| Compound | Space group | Method | Incompressibility [GPa] |
|---|---|---|---|
| Ni4Ca2Ge3As | P4mm | r2SCAN | 98 |